## In₄AlN₅ (I4̄m2, no. 119), (100)-oriented surface, d_slab = 3.4 Å
PBEsol+D3(BJ) results
remark: doubtful: the cells may differ in a second way, such as a distortion that only some of them made, so their differences needn't come from the stated change
computed bandgap energy: 0.94 eV

## Li₂CdSiS₄ (I4̄, no. 82), (100)-oriented surface, d_slab = 14.0 Å
DFT-HSE06 results
computed bandgap energy: 3.78 eV
observed: bulk Li2CdSiS4 (orthorhombic, Pmn21): band gap 3.76 eV

## LuLaO₂ (R3̄m, no. 166), (112̄0)-oriented surface, d_slab = 8.4 Å
SG4 results
computed bandgap energy: 0.00 eV

## Ba₂IrPdIn₄ (Amm2, no. 38), (010)-oriented surface, d_slab = 9.0 Å
DFT-HSE06 results
computed bandgap energy: 0.00 eV

## Fr4HgAsP (P21/m)
DFT-PBEsol results
remark: doubtful: it relaxed to a cell whose proportions differ from the given one's by over 8%
computed bandgap energy: 0.26 eV

## KCdSbCl₆ (P312, no. 149)
optB86b-vdW results
computed bandgap energy: 3.42 eV

## TiTaCo₂ (P4/mmm, no. 123), (110)-oriented surface, d_slab = 6.0 Å
DFT (LDA) results
computed bandgap energy: 0.00 eV

## HgS (Pmn2₁, no. 31)
DFT-HSE06 results
computed bandgap energy: 1.30 eV
observed: HgS (trigonal): band gap 2.0 eV (approximate value)

## Cs6AgAuO2 (P-6m2)
DFT-HSE06 results
computed bandgap energy: 2.30 eV

## Fe4Pt2Pd3 (C2/m), (100) surface, 4.0 Å film
DFT-HSE06 results
computed bandgap energy: 0.00 eV

## SrAg₂S₂ (P3̄m1, no. 164)
DFT-HSE06 results
computed bandgap energy: 1.83 eV

## Sc6ON4 (C2/m)
DFT-HSE06 results
computed bandgap energy: 0.00 eV